Calculated properties

PtAg3Cu4 (Pmm2), +0.5% (100) biaxial strain by DFT-r2SCAN → volume 14.2 A^3/atom